[rev-vdW-DF2] solid Mn(C5H5)(C3H2F2)(CO)2 (C3H2F2 has SMILES C=C=C(F)F), molecular crystal, sp. gr. P-1, Z(primitive) = 2 (remark: this method missed its lab check on differences between like compounds): ZPE correction to the sublimation energy = -2.7 kJ/mol
[rev-vdW-DF2] solid W(C9H14N2)(CO)5 (C9H14N2 has SMILES C=CCN1[C-]=[N+](CC=C)CC1), molecular crystal, sp. gr. P21/c, Z(primitive) = 4 (remark: this method missed its lab check on differences between like compounds): ZPE correction to the sublimation energy = -4.9 kJ/mol